r²SCAN gives BaIn2RuO6 (R3) (remark: the magnetic order is undecided) a total magnetic moment per atom of 0.1 μ_B/atom.